Simulation summary

Compound  Space group  Case  Method  Remark  Result
Au  Fm$\bar{3}$m  F interstitial ($\mathrm{F_{i}}$), P_F$_2$ = 1 bar, solid solution only, compounds not considered  r²SCAN  not checked against measurements; beyond the dilute limit, so only a formal value  log10 of the solubility in F atoms per host atom (100 °C) -1.3
Hf  P6$_3$/mmc  F–vacancy complex, exposed to F$_2$ gas at 1 bar, equilibrium vacancy population, compound formation suppressed  PBEsol on rescaled r²SCAN geometries  not checked against measurements; beyond the dilute limit, so only a formal value  log10 of the solubility in F atoms per host atom (100 °C) 20.7; log10 of the solubility in F atoms per host atom (400 °C) 10.1; log10 of the solubility in F atoms per host atom (800 °C) 5.2